{"compound": "Li8WO6", "space_group": "R-3", "method": "WC", "calculated VBM–CBM gap [eV]": 0.0}
{"compound": "cubic ordered Mg0.5Zn0.5Sc2Se4", "space_group": "F-43m", "system": "-3% equibiaxial strain in (001)", "method": "PBE0", "calculated VBM–CBM gap [eV]": 2.0}
{"compound": "27R-SiC", "system": "under uniaxial strain of +1.5% in the [0001] direction", "experiment": "unstrained SiC (4H, P63mc): band gap 3.25 eV (300 K)", "method": "DFT (PBEsol)", "calculated VBM–CBM gap [eV]": 1.8}
{"compound": "orthorhombic Bi2S3", "system": "lattice fixed to that of Bi2Se3", "experiment": "unstrained Bi2S3 (Pnma): band gap 1.3 eV (direct)", "method": "LDA (VWN)", "calculated VBM–CBM gap [eV]": 1.2}